Calculated properties

We ran DFT (PBEsol) on LiRuBi2O6 (P21/c) (remark: not the ground state) and found that its DOS within ~0.4 eV of EF is 0.344 states/eV per atom, its degree of spin polarisation around EF is -7.82 % and its largest local magnetic moment (spin contribution) is 1.333 μB. We ran PBEsol+SOC on LaCo2(11-20) surface (P6/mmm) (5.8 Å thin film) and found that its net spin moment is 0.75 μB per atom. When KLiTlSb(11-20) surface (R3m) (7.1 Å thin film) is calculated with HSE12, the electron affinity χ is 3.02 eV. We ran DFT (r2SCAN) on a neutral Mg vacancy (site 5 of 5) in CaMg14Hf (P4/mmm) (32-atom cell) and found that its mean outward NN displacement Δr around the defect is -0.018 Å and its maximum atomic displacement in the host lattice is 0.291 Å. We ran DFT (r2SCAN) on Mn2PtNi9 (P-3m1) and found that its net spin moment is 1.16 μB per atom. We ran DFT (PBEsol) on neutral antisite selenium on the tellurium sublattice (site 3 of 7) in Sn4Ge4SeTe7 (P1) (32-atom supercell, referenced to the pure elements) and found that its formation energy is -0.18 eV. When a neutral O vacancy (site 3 of 8) in Mg3Zn5O8 (R3m) (48-atom cell, from the pure elements) is calculated with WC (remark: doubtful: it includes the strain energy of another functional's geometry), the formation energy is 6.15 eV. We ran DFT (r2SCAN) on NbRhSb(110) surface (F-43m) (8.7 Å thin film) and found that its surface energy σ is 1.10 J/m2. We ran DFT (PBEsol) on the (001) surface of Sr5Ca2 (C2/m) (9.1 Å film) and found that its surface energy σ is 0.48 J/m2. We ran hybrid DFT (HSE06) on Ag7Cu2 (P-1) and found that its DOS within ~0.2 eV of EF is 0.213 states/eV per atom. When AuSb (Fm-3m) is calculated with v2-sregTM, the DOS within ~0.4 eV of EF is 0.482 states/eV per atom. We ran OFR2 on Sn2PSe2 (C2/m) and found that its DOS within ~0.4 eV of EF is 0.256 states/eV per atom. When the (001) surface of ZrNiSi2 (Cmcm) (3.8 Å film) is calculated with SevenNet-l3i5 (machine-learned potential), the surface energy σ is 1.48 J/m2. When the (100) surface of ScGe2 (Cmcm) (3.9 Å film) is calculated with BEEF-vdW (remark: doubtful: it includes the strain energy of another functional's geometry), the surface energy σ is 1.29 J/m2. When MoFe4(101) surface (I4/mmm) (8.4 Å thin film) is calculated with TASK (remark: doubtful), the electron work function is 3.56 eV. We ran hybrid DFT (HSE06) on the (10-10) surface of V2GaC (P63/mmc) (12.6 Å film) and found that its electron work function is 3.78 eV.